DFT results

We ran HSE06 on r2SCAN geometries on an O atom (bonded to 2 In and 1 Zn; to 3 In without the defect; 2.53 Å from the defect) at interstitial H (charge +1; as a hydroxyl; nearest metals Zn at 2.5 Å, In at 2.6 Å, In at 2.6 Å, In at 2.7 Å and Ga at 2.9 Å) in amorphous InGaZnO4 of low density (5.53 g/cm³) (remark: such values missed their lab check; a learned potential made the glass) and found that its quadrupole coupling C_Q of ¹⁷O is 4.10 MHz.